Q: What does r²SCAN+rVV10 give for the reaction MoO2Cl2 → MoOCl2* + O* at a full inhibitor layer of bis(dimethylamino)dimethylsilane (bound by SiMe2(NMe2)2 → SiC6H17N2* + ½ H2; 1.9 per nm²) on bare ruthenium(0001) (cell footprint 1.57 nm²) (remark: the inhibitors move aside, over an unknown barrier)?
A: The d(Mo–O) of the reacting pair at the TS is 2.82 Å, the d(Mo–Ru) of the reacting pair at the TS is 3.57 Å and the d(O–Ru) of the reacting pair at the TS is 2.08 Å.

Task: estimate the vdW-DF2 result for H₂O adsorbed on TiN(111) terminated by a complete O layer on the sites of the next N layer (undissociated, 1.08 molecules/nm²) (remark: the slab relaxes otherwise than in r2SCAN+rVV10; an idealized termination).
Answer: shortest bond length between an O atom of the adsorbate and an Ti atom of the surface 2.17 Å

Q: What does RPBE give for interstitial O at the coincidence interface of Al3Sc(111) with Si-terminated 3C-SiC(111) (area per solute 1.16 nm², supercell with 4:13 surface cells, rotation angle 13.9°, in-plane strains in SiC of 4.1% and 4.1%) (remark: not checked against measurements; an idealized interface, with no sites tried inside the SiC)?
A: The ΔE_seg for the preferred segregation site, vs an interstitial site in bulk Al₃Sc (<0 = bound) is -1.28 eV.

Q: What does r²SCAN give for interstitial O at the RuAl(110)/Ta-terminated WC-type TaN(0001) interface (area per solute 1.51 nm², supercell with 6:10 surface cells, rotation angle 24.7°, in-plane strains in TaN of 1.6% and -0.5%) (remark: not checked against measurements; an idealized interface, with no sites tried inside the TaN; its electronic state is unsure; the host has moments that may be an artifact; the conductor would break within itself first)?
A: The free-surface segregation energy from an interstitial site in bulk RuAl (negative if bound), solute on the RuAl fracture surface is -2.30 eV.